| compound | space group | case | functional | remark | result |
|---|---|---|---|---|---|
| alpha-Al2O3 | R-3c | As incorporated on the Al sublattice, defect charge -2, As in a relaxed off-site position, scattering by free carriers excluded, 1e20 defects per cm³ | PBEsol (partly with r2SCAN force constants) + T-matrix and Boltzmann transport | the same calculation in r2SCAN missed its lab check on dopants that give free carriers; the defect's scattering is probably a little low | average phonon-defect scattering rate at 2 THz 3.5 ns⁻¹; average phonon-defect scattering rate at 3 THz 140 ns⁻¹; average phonon-defect scattering rate at 4 THz 130 ns⁻¹; average phonon-defect scattering rate at 6 THz 310 ns⁻¹; average phonon-defect scattering rate at 8 THz 220 ns⁻¹; average phonon-defect scattering rate at 12 THz 260 ns⁻¹ |
| 3C-SiC | F-43m | Ca incorporated on the C sublattice, 1×10²⁰ defects per cm³ in the +3 charge state, 1 unpaired spin each, Ca displaced from the lattice site, without phonon-carrier scattering | HSE06 (partly with r2SCAN force constants) + T-matrix and Boltzmann transport | the same calculation in r2SCAN missed its lab check on dopants that give free carriers; the defect's scattering is probably a little low; leaves out scattering by the defect's spin or reorientation; from a small supercell, whose images affect the defect strongly | average phonon-defect scattering rate at 2 THz 4.8 ns⁻¹; average phonon-defect scattering rate at 3 THz 74 ns⁻¹; average phonon-defect scattering rate at 4 THz 31 ns⁻¹; average phonon-defect scattering rate at 6 THz 150 ns⁻¹; average phonon-defect scattering rate at 8 THz 200 ns⁻¹; average phonon-defect scattering rate at 12 THz 200 ns⁻¹ |
| zincblende GaAs | - | Sn incorporated on the As sublattice, N_defect = 1e20 cm^-3, charge state -1, free-carrier scattering omitted | PBEsol (partly with r2SCAN force constants) + T-matrix and Boltzmann transport | the same calculation in r2SCAN missed its lab check on dopants that give free carriers; the defect's scattering is probably a little low | average phonon-defect scattering rate at 0.5 THz 0.018 ns⁻¹; average phonon-defect scattering rate at 1 THz 0.46 ns⁻¹; average phonon-defect scattering rate at 1.5 THz 14 ns⁻¹; average phonon-defect scattering rate at 2 THz 75 ns⁻¹; average phonon-defect scattering rate at 3 THz 43 ns⁻¹; average phonon-defect scattering rate at 4 THz 3.2 ns⁻¹ |
| wurtzite ZnO | P63mc | Er incorporated on the Zn sublattice, N_defect = 1e20 cm^-3, charge state +1, free-carrier scattering omitted | PBEsol (partly with r2SCAN force constants) + T-matrix and Boltzmann transport | the same calculation in r2SCAN missed its lab check on dopants that give free carriers; the defect's scattering is probably a little low; the longest shear waves are probably too slow | average phonon-defect scattering rate at 0.5 THz 0.51 ns⁻¹; average phonon-defect scattering rate at 1 THz 15 ns⁻¹ |
| monoclinic Ga2O3 | - | As incorporated on the Ga sublattice, octahedral Ga site, +2 charge state, free-carrier scattering neglected, defect concentration 1×10²⁰ cm⁻³ | PBEsol (partly with r2SCAN force constants) + T-matrix and Boltzmann transport | the same calculation in r2SCAN missed its lab check on dopants that give free carriers; the defect's scattering is probably a little low | average phonon-defect scattering rate at 1.5 THz 0.82 ns⁻¹; average phonon-defect scattering rate at 2 THz 4.9 ns⁻¹; average phonon-defect scattering rate at 3 THz 18 ns⁻¹; average phonon-defect scattering rate at 4 THz 45 ns⁻¹; average phonon-defect scattering rate at 6 THz 62 ns⁻¹ |
| C | Fd-3m | interstitial Mg, neutral, 1e20 defects/cm³ | HSE06 (partly with r2SCAN force constants) + T-matrix and Boltzmann transport | the same calculation in r2SCAN missed its lab check; from a small supercell, whose images affect the defect strongly | average phonon-defect scattering rate at 4 THz 1.3 ns⁻¹; average phonon-defect scattering rate at 6 THz 12 ns⁻¹; average phonon-defect scattering rate at 8 THz 160 ns⁻¹; average phonon-defect scattering rate at 12 THz 220 ns⁻¹; average phonon-defect scattering rate at 16 THz 200 ns⁻¹; average phonon-defect scattering rate at 24 THz 200 ns⁻¹ |
| diamond cubic Si | Fd-3m | Bi on Si's site, charge +1, no free-carrier scattering, 1e20 defects/cm³ | r2SCAN + T-matrix and Boltzmann transport | this method missed its lab check on dopants that give free carriers | average phonon-defect scattering rate at 1 THz 1.8 ns⁻¹; average phonon-defect scattering rate at 1.5 THz 24 ns⁻¹; average phonon-defect scattering rate at 2 THz 760 ns⁻¹; average phonon-defect scattering rate at 3 THz 59 ns⁻¹; average phonon-defect scattering rate at 4 THz 72 ns⁻¹; average phonon-defect scattering rate at 6 THz 85 ns⁻¹ |
| ZnInGaO4 | R3m | Fe incorporated on the Zn sublattice, ordered structure, charge state +2, 4 unpaired electrons, free-carrier scattering neglected, defect concentration 1 × 10²⁰ cm⁻³ | PBEsol (partly with r2SCAN force constants) + T-matrix and Boltzmann transport | the same calculation in r2SCAN missed its lab check on dopants that give free carriers; the defect's scattering is probably a little low; leaves out scattering by the defect's spin or reorientation; the real, disordered material conducts heat much less well | average phonon-defect scattering rate at 0.5 THz 0.038 ns⁻¹; average phonon-defect scattering rate at 1 THz 0.53 ns⁻¹; average phonon-defect scattering rate at 1.5 THz 4.4 ns⁻¹; average phonon-defect scattering rate at 2 THz 110 ns⁻¹; average phonon-defect scattering rate at 3 THz 39 ns⁻¹; average phonon-defect scattering rate at 4 THz 55 ns⁻¹ |
| MgO | Fm-3m | N incorporated on the O sublattice, N_defect = 1e20 cm^-3, charge state -1, free-carrier scattering omitted | r2SCAN + T-matrix and Boltzmann transport | this method missed its lab check on dopants that give free carriers; the defect's scattering is probably a little low | average phonon-defect scattering rate at 2 THz 0.0067 ns⁻¹; average phonon-defect scattering rate at 3 THz 0.10 ns⁻¹; average phonon-defect scattering rate at 4 THz 0.54 ns⁻¹; average phonon-defect scattering rate at 6 THz 4.9 ns⁻¹; average phonon-defect scattering rate at 8 THz 31 ns⁻¹; average phonon-defect scattering rate at 12 THz 61 ns⁻¹ |